Calculations on CoPdPt2Ge2Si2 (space group I4mm, tetragonal) ((001) in-plane biaxial strain of +1.5%) with PET-OMAD-S (machine-learned potential) yield a strain energy of 4.732 meV atom⁻¹ and an average in-plane normal stress (+ tensile, − compressive) of 3.485 GPa.
With DFT-PBEsol, we obtain for AgCuTa2O6 (space group R32, rhombohedral) (-0.5% axial strain in the [0001] direction) a strain energy of 0.166 meV atom⁻¹ and a uniaxial tensile stress (negative in compression) of -0.807 GPa.
Calculations on monoclinic gallia ((100) in-plane biaxial strain of +2%) with PET-OMat-S (machine-learned potential) yield a strain energy of 5.869 meV atom⁻¹ and an average in-plane normal stress (+ tensile, − compressive) of 4.143 GPa.
With Tersoff (force field), we obtain for hexagonal-diamond germanium (space group P63/mmc, hexagonal) (+1% axial strain in the [11-20] direction) a strain energy of 1.003 meV atom⁻¹ and a uniaxial tensile stress (negative in compression) of 1.425 GPa.
With DFT-r2SCAN, we obtain for a sheet of SnSe2 (+2.4% biaxial strain in its plane) a strain energy of 11.44 meV atom⁻¹ and a mean in-plane 2D stress (positive = tensile) of 1.822 N/m.
With DFT-PBE, we obtain for In4AlP5 (space group R3m, rhombohedral) (-3% biaxial strain parallel to (0001), zero out-of-plane strain) a strain energy of 24.23 meV atom⁻¹ and an average in-plane normal stress (+ tensile, − compressive) of -5.333 GPa.
With PET-MAD-S 1.6 (machine-learned potential), we obtain for B2 BeNi ((001) in-plane biaxial strain of +1.6%) a strain energy of 4.252 meV atom⁻¹ and an average in-plane normal stress (+ tensile, − compressive) of 4.825 GPa.
Calculations on 3C-germanium carbide ((110) in-plane biaxial strain of -1.5%) with PET-OMAD-S (machine-learned potential) yield a strain energy of 7.382 meV atom⁻¹ and an average in-plane normal stress (+ tensile, − compressive) of -6.813 GPa.
Calculations on YSc6N7 (space group C2/m, monoclinic) ((010) in-plane biaxial strain of -2%) with MACE-MPA-0+D3(BJ) (machine-learned potential) yield a strain energy of 14.10 meV atom⁻¹ and an average in-plane normal stress (+ tensile, − compressive) of -10.04 GPa.
With DFT-r2SCAN, we obtain for marcasite-type OsP2 (space group Pnnm) (+1.6% uniaxial strain along [010], other dimensions held) a strain energy of 6.625 meV atom⁻¹ and a uniaxial tensile stress (negative in compression) of 8.747 GPa.
Calculations on HfZrCN (space group Pm, monoclinic) (+1% axial strain in the [010] direction) with PET-OMat-S (machine-learned potential) yield a strain energy of 1.452 meV atom⁻¹ and a uniaxial tensile stress (negative in compression) of 3.746 GPa.
With DFT-PBE, we obtain for rock-salt tin arsenide (space group Fm-3m, cubic) ([110], [001] shear strain component = +1.2%) (remark: doubtful: the k-mesh, or the interpolation on it, may be too coarse) a strain energy of 0.294 meV atom⁻¹ and a tangential stress of 0.346 GPa.
Calculations on Sr2HfNbO6 (space group I4/m, tetragonal) ((100) in-plane biaxial strain of -2.25%) with PET-OMat-S (machine-learned potential) yield a strain energy of 13.09 meV atom⁻¹ and an average in-plane normal stress (+ tensile, − compressive) of -6.984 GPa.
Calculations on SnGeSi4 (space group Imm2, orthorhombic) ((001) in-plane biaxial strain of -1.5%) with DFT (LDA) yield a strain energy of 4.591 meV atom⁻¹ and an average in-plane normal stress (+ tensile, − compressive) of -2.240 GPa.
With PET-OMat-S (machine-learned potential), we obtain for Fe3Pt4Ni5 (space group Amm2, orthorhombic) ((010) in-plane biaxial strain of +1.5%) a strain energy of 6.081 meV atom⁻¹ and an average in-plane normal stress (+ tensile, − compressive) of 4.978 GPa.
Calculations on Cs2CdPbBr6 (space group P4/mmm, tetragonal) (+3% biaxial strain parallel to (100), zero out-of-plane strain) with DFT-r2SCAN yield a strain energy of 10.96 meV atom⁻¹ and an average in-plane normal stress (+ tensile, − compressive) of 1.493 GPa.